Computed values

| formula | space group | method | remark | electronic DOS in a window of about ±0.4 eV centered on the Fermi energy [states/eV per atom] |
|---|---|---|---|---|
| Ta2NbWS8 | P-1 | DFT-PBE | doubtful: it relaxed to a cell whose proportions differ from the given one's by over 8% | 0.547 |